Q: What does PBEsol on HSE06 geometries give for a magnesium–tantalum defect pair (Mg_Hf–Ta_Hf) in ferroelectric orthorhombic hafnium oxide (charge -2, spin 1/2, about C1 symmetry, nucleus: Ta with 7 O at 1.94 to 2.40 Å, part of the defect and with the most spin) (remark: the electron may be partly the host's own)?
A: The N↑ − N↓ in the atom's Voronoi cell is 0.599 electrons.

Q: What does DFT-HSE06 give for a complex of silicon-site vanadium and a carbon vacancy in 4H-silicon carbide (4H polytype, charge 0, spin 1/2, on the hexagonal site of C and the hexagonal site of Si, about Cs symmetry, nucleus: Si with 4 C at 1.87 to 1.90 Å, 3.13 Å from the atom with the most spin, mean of 4 alike)?
A: The N↑ − N↓ in the atom's Voronoi cell is 0.006 electrons, the s-orbital spin population in the atom's PAW sphere is 0.002 electrons and the l = 1 component of the spin population in the atom's PAW sphere is 0.003 electrons.